Task: estimate the PBE+D3(BJ) result for Mo_Nb× in NbMoS₄ in P6̄m2, hexagonal (24-atom cell).
Answer: mean outward shift of the defect site's first shell of neighbours -0.033 Å and largest shift of a host atom 0.034 Å

Task: estimate the rev-vdW-DF2 result for a neutral Te vacancy (next to 3 Ge and 3 Y) in YGe2InTe5 in P3m1 (36-atom cell).
Answer: mean outward shift of the defect site's first shell of neighbours 0.027 Å and largest shift of a host atom 0.175 Å

Q: What does GGA-PBEsol give for Va_Fe× in silver ferrite in R3̄m, rhombohedral (28-atom cell)?
A: The mean outward shift of the defect site's first shell of neighbours is 0.153 Å and the largest shift of a host atom is 0.160 Å.

Task: estimate the GGA-PBE result for a neutral Ge vacancy in KAgGeF6 in F-43m (36-atom cell).
Answer: mean outward shift of the defect site's first shell of neighbours 0.494 Å and largest shift of a host atom 0.503 Å

Task: estimate the r²SCAN result for P_In× (site 2 of 3) in ordered In₀.₆Al₀.₄P₀.₆As₀.₄ in Cm, monoclinic (30-atom cell).
Answer: mean outward shift of the defect site's first shell of neighbours -0.088 Å and largest shift of a host atom 0.139 Å

Q: What does GGA-PBEsol give for Va_Fe× in TaFe₂ in Fd3̄m, cubic (24-atom cell)?
A: The mean outward shift of the defect site's first shell of neighbours is -0.075 Å and the largest shift of a host atom is 0.081 Å.

Task: estimate the GGA-PBEsol result for Va_O× (6-fold site) in Sr₂HfRuO₆ in I4/m, tetragonal (30-atom cell).
Answer: mean outward shift of the defect site's first shell of neighbours -0.003 Å and largest shift of a host atom 0.121 Å

Q: What does GGA-PBEsol give for Va_Zn× (site 2 of 6) in Zn₆S₅Se in P3m1, trigonal (36-atom cell)?
A: The mean outward shift of the defect site's first shell of neighbours is -0.195 Å and the largest shift of a host atom is 0.222 Å.